When BaCa3Rh6Cu2 in R3m (-3.6% axial strain along [0001] at fixed cross-section) is calculated with r²SCAN, the avg. NN distance r_NN is 2.697 Å, the shortest Rh–neighbor distance in the first coordination shell is 2.539 Å and the longest Rh–neighbour distance in the first coordination sphere is 3.138 Å.